We ran rev-vdW-DF2 on RhCl(PF3)2 adsorbed on Rh(111) precovered with 5.1 C2H5 per nm² (1.57 nm² cell) and found that its minimum Rh(ads)-Rh(surf) bond distance is 2.60 Å, its shortest Cl-Rh distance (adsorbate Cl, surface Rh) is 2.35 Å, its length of the Rh–Cl bond in the adsorbed state is 2.48 Å, its d_max(Rh-P) within the adsorbate is 2.20 Å and its length of the F–P bond in the adsorbed state is 1.59 Å.